First-principles data

[r²SCAN] CaZrIr2 (space group P4/mmm), -1.5% biaxial strain in the (001) plane (remark: doubtful): density of states within about 0.2 eV of the Fermi energy = 0.337 states/eV per atom, avg. Fermi velocity v_F = 6.777 10⁵ m/s
[HLE17] TiCoCuAl (space group Pmmm): density of states within about 0.2 eV of the Fermi energy = 0.813 states/eV per atom, avg. Fermi velocity v_F = 3.188 10⁵ m/s
[rSCAN] CaPdGa2Si (space group Imm2): density of states within about 0.2 eV of the Fermi energy = 0.284 states/eV per atom
[TPSS] HgNi (space group Pm-3m), -0.75% biaxial strain in the (001) plane: density of states within about 0.2 eV of the Fermi energy = 0.604 states/eV per atom, avg. Fermi velocity v_F = 5.518 10⁵ m/s
[BEEF-vdW] Ga3AlN3Sb (space group Cm), +2.4% biaxial strain in the (001) plane, other dimensions held: density of states within about 0.2 eV of the Fermi energy = 0.059 states/eV per atom, E_strain = 12.87 meV atom⁻¹, average in-plane stress (tensile positive) = 5.457 GPa
[LDA] Fe2Se3 (ferric selenide) (space group R-3c): density of states within about 0.2 eV of the Fermi energy = 0.732 states/eV per atom
[HISS] hcp aluminum, +1.6% uniaxial strain along [0001] (remark: doubtful: the k-mesh, or the interpolation on it, may be too coarse): density of states within about 0.2 eV of the Fermi energy = 0.362 states/eV per atom
[LDA] IrCu8 (space group I4/mmm), +1.5% uniaxial strain along [110]: density of states within about 0.2 eV of the Fermi energy = 0.463 states/eV per atom, E_strain = 0.827 meV atom⁻¹, stress along the uniaxial loading direction (positive for tension) = 1.470 GPa